1. lanthanum orthotantalate (P2/c): HSE06 hybrid DFT theoretical min. direct gap 5.84 eV, D_calc 7.72 g cm⁻³, decomposition energy (negative if stable) -53 meV per atom
2. cubic rubidium trifluoromanganate: HSE06 hybrid DFT theoretical min. direct gap 5.57 eV
3. Cs1 Ga1 Se2 (C2/c): HSE06 hybrid DFT theoretical min. direct gap 3.54 eV
4. lithium trifluoroberyllate (P21/c): r2SCAN0 theoretical min. direct gap 12.20 eV, D_calc 2.68 g cm⁻³, decomposition energy (negative if stable) -1 meV per atom
5. NaLi2NbO4 (Pnma): HSE06 hybrid DFT theoretical min. direct gap 6.40 eV, D_calc 3.18 g cm⁻³, decomposition energy (negative if stable) 17 meV per atom
6. Ca4 P2 Pt1 (R-3m): HSE06 hybrid DFT theoretical min. direct gap 1.32 eV, D_calc 4.04 g cm⁻³, decomposition energy (negative if stable) 85 meV per atom
7. In1 Na3 O8 P2 (C2/m): HSE06 hybrid DFT theoretical min. direct gap 5.67 eV
8. NaAlTe2 (P3121): HSEsol theoretical min. direct gap 2.94 eV, D_calc 3.94 g cm⁻³
9. B2 Cs1 O6 Ta1 (Pmn21): r2SCAN meta-GGA theoretical min. direct gap 4.20 eV
10. Ca2 Ge3 O8 (R-3m): HSE06 hybrid DFT theoretical min. direct gap 4.99 eV, D_calc 4.67 g cm⁻³, decomposition energy (negative if stable) 64 meV per atom
11. lithium bisulfide (Pnma): HSE06 hybrid DFT theoretical min. direct gap 5.06 eV
12. CoSeCl (C2/m): HSE06 hybrid DFT theoretical min. direct gap 2.43 eV
13. Cr3 Li3 Ni2 S8 (P-3m1): r2SCAN+rVV10 theoretical min. direct gap 0.62 eV
14. K1 Li1 Mg1 Se2 (I-4m2): r2SCAN+rVV10 theoretical min. direct gap 3.32 eV
15. TlCrS2 (R-3m): HSE06 hybrid DFT theoretical min. direct gap 1.69 eV
16. Ca7 O18 Sb2 Zr3 (P1): HSE06 hybrid DFT theoretical min. direct gap 5.39 eV
17. Al1 Na1 P2 (I-4m2): r2SCANh theoretical min. direct gap 0.23 eV, D_calc 2.42 g cm⁻³, decomposition energy (negative if stable) 281 meV per atom
18. Hg1 Lu1 Se3 Tl1 (P-1): HSE06 hybrid DFT theoretical min. direct gap 2.31 eV
19. K2NiP2 (Cmcm): HSE06 hybrid DFT theoretical min. direct gap 1.88 eV
20. Fe1 Mo3 O6 (Pc): r2SCAN+U theoretical min. direct gap 1.53 eV
21. Li1 Lu2 Nb1 O6 (P-1): HSE06 hybrid DFT theoretical min. direct gap 5.60 eV, D_calc 7.36 g cm⁻³
22. Bi1 Ca1 Li1 (Pnma): HSE06 hybrid DFT theoretical min. direct gap 1.04 eV
23. Cs2AgTaS4 (P-1): HSE06 hybrid DFT theoretical min. direct gap 3.19 eV
24. F3 Na1 (C2/m): HSE06 hybrid DFT theoretical min. direct gap 3.47 eV
25. Na2TiBr6 (R-3): HSE06 hybrid DFT theoretical min. direct gap 2.65 eV
26. Au1 K2 Li3 O4 (C2/m): HSE06 hybrid DFT theoretical min. direct gap 4.06 eV
27. Cl6 Cs2 In1 Sb1 (Fm-3m): HSEsol theoretical min. direct gap 0.90 eV, bandgap calculated with spin–orbit coupling (SOC) 0.52 eV, D_calc 3.47 g cm⁻³, decomposition energy (negative if stable) 131 meV per atom
28. Tl4(OCN)Cl3 (Cm): HSE06 hybrid DFT theoretical min. direct gap 3.50 eV
29. F11 Ge2 Tl3 (Immm): HSE06 hybrid DFT theoretical min. direct gap 6.26 eV
30. Ba1 O1 Se1 Sr1 (P4/nmm): HSE06 hybrid DFT theoretical min. direct gap 3.01 eV
31. Li1 S2 Sm1 (P-3m1): HSE06 hybrid DFT (remark: 4f levels left out) theoretical min. direct gap 3.01 eV
32. RbFeF3 (C2/c): r2SCAN+U theoretical min. direct gap 2.78 eV